Calculated properties

At the CCSD(T)//PBE0-D3(BJ) level, the gas-phase reaction BH2(NMe2) → BH(NMe2) + H (remark: not checked against measurements) shows a bond dissociation energy at 298 K (as an enthalpy) of 444.2 kJ/mol.
According to CCSD(T)//PBE0-D3(BJ), the gas-phase reaction WOCl4(AsH3) → WOCl4 + AsH3 has a bond dissociation energy at 298 K (as an enthalpy) of 33.3 kJ/mol.
At the ωB97M-V//PBE0-D3(BJ) level, the gas-phase reaction Cr(guan)3 → Cr(guan)2 + guan (guan: N,N'-diisopropyl-2-dimethylamidoguanidinato) (remark: not checked against measurements) shows a bond dissociation energy at 298 K (as an enthalpy) of 264.0 kJ/mol, a Δ_rG (298 K, 1 bar) of 188 kJ/mol, a Δ_rG (500 K, 1 bar) of 137 kJ/mol and a Δ_rG (700 K, 1 bar) of 88 kJ/mol.
At the PBE0-D3(BJ) level, the gas-phase reaction WBr → W + Br (remark: a ground state's spin is unsure) shows a bond dissociation energy at 298 K (as an enthalpy) of 343.1 kJ/mol and a reaction entropy at a temperature of 298 K and a pressure of 1 bar of 88 J/(mol K).